Q: What does PBEsol give for InAlSe₃ in R3c?
A: The volume is 22.6 Å³/atom.

Task: estimate the PBEsol result for the (110) rock salt calcium monoselenide surface in Fm3̄m (8.4 Å thick film).
Answer: ionization energy 4.48 eV

Q: What does PBEsol give for the (100) SrCu₂As₂ surface in I4/mmm (8.3 Å thick film)?
A: The density of states within about 0.2 eV of the Fermi level is 0.289 states/eV per atom.

Task: estimate the PBEsol result for famatinite-type Cu₃AsSe₄.
Answer: lattice constant a 5.539 Å and lattice constant c 10.98 Å
Measurements on it find a = 5.57, c = 10.957 Å (tetragonal, sphalerite-like).